Calculated properties

reaction Cu(P(CH3)3)(Cp)* + O* → Cu(P(CH3)3)* + cyclo[CH(O)CHCHCHCH]* on Cu(111)
functional: harmonic transition-state theory on rev-vdW-DF2
remark: this method missed its lab check on barriers; only an estimate, as no saddle converged
log10 k_fwd (s⁻¹ per site, unit coverages) at 200 °C: 7.3
log10 k_fwd (s⁻¹ per site, unit coverages) at 300 °C: 8.1
log10 k_fwd (s⁻¹ per site, unit coverages) at 400 °C: 8.7
300 °C reverse rate constant per site at unit coverages, log10(k/s⁻¹): 12.3

4H-SiC (P63mc), Ta on Si's site, 4H polytype, charge 0, spin 1/2, on the quasi-cubic site of Si, about C1 symmetry, nucleus: Si with 4 C at 1.87 to 1.91 Å, 2.99 Å from the atom with the most spin
functional: hybrid DFT (HSE06)
remark: not fully relaxed; rough, as it's sensitive to the k-mesh; the isotropic part lacks core polarization
isotropic HFCC of ²⁹Si: -30.3 MHz
anisotropic ²⁹Si hyperfine constant b (A∥ = a + 2b): -0.95 MHz

Y/V co-substituted Pca2₁ ZrO2 (Y on 6.25% of cation sites, V on 6.25% of cation sites), stress-free, one quasi-random Zr28Y2V2O64 cell
functional: DFT (r2SCAN)
remark: not checked against measurements; the polar phase is strongly distorted; uncertain, as one strain is very soft
isotropic aggregate bulk modulus, (KV + KR)/2: 177 GPa
shear modulus (Voigt–Reuss–Hill average): 68 GPa

initially bare Au(100), after adsorbing 17.8 Cl per nm², removal of one surface atom as AuCl3(g), 1.34 nm² cell
functional: RPBE//r²SCAN+rVV10
remark: not checked against measurements; a lower structure may exist; a rebuilt layer, which a real surface needn't reach; an upper bound
E_removal (easiest site found, any ligands from the surface): 0.26 eV

(111) face of bare aluminum, ordered monolayer of the phosphonic acid C12H24F3O3P (R-PO(OH)2 → RPO3H* + ½ H2, R = 12,12,12-trifluorododecyl), 3.63 molecules per nm², 1 per cell
functional: optB88-vdW on rev-vdW-DF2 geometries
remark: not checked against measurements; a thicker slab binds a little more weakly
monolayer formation energy per molecule from the uncoated substrate and the vapor (negative values favorable): -4.09 eV

HfZrO4 (Pc), La on Zr's site next to Ti on Hf's site, an ordered alloy, in its lowest form at each charge
functional: DD-r²SCAN
remark: the pair may not be bound; the supercell may bias an open shell's anisotropy; not checked against measurements
rate of change of the formation energy with equibiaxial tensile strain in (001), charge -3, Fermi level at the top of the valence band: -296 meV/%
strain derivative of the defect formation energy under uniaxial tension along [100], charge state -3, Fermi level at the VBM: -16 meV/%

HCN* → CH* + N* on Si-terminated NbSi2(10-12) with 3.9 Si/nm² preadsorbed, 1.53 nm² cell
functional: harmonic transition-state theory on r²SCAN+rVV10//rev-vdW-DF2
remark: the same calculation in rev-vdW-DF2 missed its lab check on clean surfaces' barriers; the surface itself rearranges; an adsorbed state may be short-lived; the search may have missed a lower arrangement of the layer
300 °C reverse rate constant per site at unit coverages, log10(k/s⁻¹): -4.4

quartz (silicon(IV) oxide) (P3_221, No. 154), complex formed by a P substitutional on Si and a H interstitial defect, net spin 0 μB at charge 0 and 1 μB at charge -1
functional: hybrid DFT (HSE06)
remark: one charge is never the lowest (negative U); one vibration describes it poorly; from an extrapolated curve; such values missed their lab check
Huang–Rhys factor on the q = -1 potential energy surface, starting from the q = 0 structure: 83

tetragonal Nb4N3 (I4/mmm, No. 139), vacancy-mediated Mo diffusion, on Nb's site, paired with a vacancy of Nb
functional: optB86b-vdW on r²SCAN geometries
remark: the same calculation in r2SCAN missed its lab check
extrinsic diffusion activation energy (fixed vacancy concentration): 3.45 eV

gas-phase dissociation As(SMe)3⁺ → As(SMe)2⁺ + SMe
functional: ωB97M-V//ωB97X-D3(BJ)
remark: not checked against measurements
reaction energy for dissociation at 0 K: 1.13 eV

SiMe3Cl adsorbed on bare tetragonal SrTiO3(001), SrO-ended, coverage 0.83 per nm², intact
functional: ωB97M-V//r²SCAN+rVV10
remark: not checked against measurements; the real surface's reconstruction is left out; at best metastable, as a reacted form is lower in r2SCAN+rVV10
ΔE_ads (negative means binding): -0.65 eV

isolated slab with 6 metal-atom layers built from bulk P42/nmc HfO2 in the (001) orientation, indexed on a 3.6 × 3.6 × 5.2 Å cell, at -3% biaxial strain, bare
functional: one-shot HSE06 on r²SCAN+rVV10 orbitals and geometries
remark: not checked against measurements; it may have no barrier to the lower form; only metastable
surface energy per unit area (mean of both faces, relative to the equally strained crystal): 1.23 J m-2
ΔE vs. unstrained bulk m-phase (P21/c): 585.8 meV per cation

gas-phase adduct of SnCl2 with CH3CH2OH preceding protonolysis to Sn(CH3CH2O)Cl and HCl, singlet
functional: ωB97X-D3(BJ)
ΔS with respect to the free reactants at 298 K and 1 bar: -156.5 J/(mol K)
sum of Hirshfeld charges on the atoms of the first reactant: -0.20 e

hydroxylated bixbyite Y2O3(111), with 3.1 bridging OH per nm², Si atom (in SiH3; bonded to 3 H, and to O of the surface) of the adsorbed product of the step O-H* + SiH3(NiPr2) → O-SiH3* + HNiPr2, coverage 0.52 per nm²
functional: r²SCAN on r²SCAN+rVV10 geometries
remark: the product may have lower forms
Bader atomic charge q(Si) in the electronic ground state: 2.78 e
Bader atomic charge q(Si) in the core-hole final state, hole charge counted: 2.20 e
gain in QTAIM electron population of the adsorbate due to the core hole (exaggerates the charge transfer): 0.34

the gas-phase ligand exchange TaF5 + GeH4 → TaHF4 + GeH3F
functional: PBE0-D3(BJ)//ωB97X-D3(BJ)
remark: not checked against measurements; the saddle lies below the separated products
ΔH‡(298 K) relative to separated reactants on the singlet surface: 94.9 kJ mol⁻¹

tungstenite (tungsten(IV) sulfide) (P6_3/mmc, No. 194), complex formed by a Ta substitutional on W and a H interstitial defect, 2H polytype, at the measured lattice, charge 0, C2v symmetry, local vibrational mode: the 4th highest of 4, mostly of atoms other than the defect's H, in a phonon gap
functional: DFT (r2SCAN)
remark: its lab check passed, but had no case like this
harmonic frequency: 204 cm^-1

bare, unpassivated (0001) surface of the α polymorph of Al2O3, C atom (in C11H10Co2O5; bonded to H, C and 2 Co) of the adsorbed product of the step CCTBA → CO* + C11H10Co2O5* (CCTBA dissociates at its Co-C bond), coverage 0.73 per nm²
functional: HSE06 ΔSCF on r²SCAN+rVV10 geometries
remark: not checked against measurements; the product may have lower forms
core-level C 1s binding-energy shift (relative to C bonded to H, C and 2 Co in gaseous CCTBA): -1.04 eV

*CHCCCHCHO → *CHCCCHCO + *H over Rh(100)
functional: r²SCAN+rVV10//rev-vdW-DF2
remark: not checked against measurements
energy change of the surface reaction, each species adsorbed on its own: -0.51 eV

a C dangling bond (backed by three Si) near the interface of nitrided SiO2 on the polar faces of 4H-SiC, 0.9 Å into the 4H-SiC from interface 2, the C face, (000-1), of 4H-SiC against nitrided SiO2, total charge 0, reaction: C-H + H′2 → C-H′ + HH′
functional: hybrid DFT (HSE06)
remark: one path at one site in one model; this method missed its lab check
initial-state energy EIS referenced to the isolated neutral passivated dangling bond and H2(g): 1.05 eV
transition-state energy relative to the isolated neutral passivated site and gas-phase H2: 3.59 eV
final-state energy relative to the isolated neutral passivated site and gas-phase H2: 1.05 eV

amorphous InZnO_x (In/Zn = 2/1), Zn atom (bonded to 4 O; 2.65 Å from the defect) at interstitial H (charge -1; as a hydroxyl; nearest metals Zn at 2.3 Å, Zn at 2.4 Å, Zn at 2.7 Å, In at 2.7 Å and In at 3.0 Å)
functional: HSE06 on r²SCAN geometries
remark: such values missed their lab check; a learned potential made the glass; it may ionize in a larger cell; metals trap two of the electrons, and in HSE06 such forms are almost never as stable as charge +1
nuclear quadrupole coupling constant C_Q of ⁶⁷Zn: 31.6 MHz

cubic carbon (Fd-3m, No. 227), complex formed by a substitutional Be dopant and a substitutional Mg dopant, charge -1, spin 1/2, about Cs symmetry, nucleus: C with 4 C at 1.49 to 1.55 Å, 1.49 Å from the atom with the most spin
functional: hybrid DFT (HSE06)
principal ¹³C hyperfine coupling constant of smallest magnitude: -15.6 MHz
¹³C hyperfine tensor eigenvalue with the second-largest absolute value: -17.9 MHz
principal ¹³C hyperfine coupling constant of largest magnitude: -19.3 MHz
core-polarization correction to the ¹³C Fermi-contact hyperfine coupling: 1.62 MHz

non-crystalline InGaZnO4, Zn atom (bonded to 4 O; 3.23 Å from the defect) at an O vacancy with one H 2.2 Å away (charge -1; as H on metal; the missing O was bonded to 1 Ga and 2 Zn; the metals nearest to the vacant site are Zn at 1.6 Å, Ga at 1.7 Å, Zn at 1.7 Å, Zn at 2.7 Å and Zn at 3.3 Å)
functional: HSE06 on r²SCAN geometries
remark: such values missed their lab check; a learned potential made the glass; it may ionize in a larger cell; metals trap two of the electrons, and in HSE06 such forms are almost never as stable as charge +1; the sign means little, as η is near 1
nuclear quadrupole coupling constant C_Q of ⁶⁷Zn: -31.3 MHz

amorphous InGaO_x (In/Ga = 1/2), O atom (neighbours In at 1.99 Å (which has 4 O), In at 2.02 Å (5 O), Ga at 2.05 Å (5 O); 2.85 Å from the defect) at an O vacancy (charge +2; the missing O was bonded to 1 In and 2 Ga; nearest metals Ga at 2.4 Å, In at 2.5 Å, Ga at 2.5 Å, In at 3.1 Å and Ga at 3.6 Å), 1 eV broadening, energy scale calibrated to ZnO's measured peak
functional: r²SCAN with a full core hole
remark: such values missed their lab check; a learned potential made the glass; includes a lasting rearrangement of the glass
5th peak energy in O K-XANES (of 5 peaks): 543.3 eV

non-crystalline In–Ga–Zn oxide with [In]:[Ga]:[Zn] = 1:4:1, In atom (bonded to 6 O at 2.02 to 2.44 Å), defect-free, quenched sample 4
functional: r²SCAN with semicore states
remark: such values missed their lab check, which had only other elements; a learned potential made the glass
C_Q (e²qQ/h) of ¹¹⁵In: -305 MHz